First-principles data

- monoclinic ZrGeSi2O8 [Pm]: SevenNet-0 (machine-learned potential) (remark: without LO-TO splitting) maximum zone-center phonon frequency (no LO-TO splitting) 863 cm⁻¹
- CdI2, sheet, +2.25% in-plane biaxial strain: DFT (PBE) (remark: without LO-TO splitting) maximum zone-center phonon frequency (no LO-TO splitting) 130 cm⁻¹
- B4N3P [P-6m2]: GFN1-xTB (tight binding) (remark: doubtful: it relaxed to a cell whose proportions differ from the given one's by over 8%; without LO-TO splitting) maximum zone-center phonon frequency (no LO-TO splitting) 1803 cm⁻¹
- tetragonal TiHfO4 [I-4m2], +2.4% equibiaxial strain in (001): DFT (PBEsol) (remark: without LO-TO splitting) maximum zone-center phonon frequency (no LO-TO splitting) 630 cm⁻¹
- LiHTa2O6 [R3]: PET-OMAD-S (machine-learned potential) (remark: without LO-TO splitting) maximum zone-center phonon frequency (no LO-TO splitting) 1255 cm⁻¹
- TiF2Br2 [Cmmm]: PBE+D3(BJ) (remark: without LO-TO splitting) maximum zone-center phonon frequency (no LO-TO splitting) 420 cm⁻¹
- ZrS2, sheet: MACE-MPA-0 (machine-learned potential) (remark: without LO-TO splitting) maximum zone-center phonon frequency (no LO-TO splitting) 312 cm⁻¹
- orthorhombic Zr2AlLiO6 [Pmm2]: rigid-ion Morse (force field) (remark: without LO-TO splitting) maximum zone-center phonon frequency (no LO-TO splitting) 949 cm⁻¹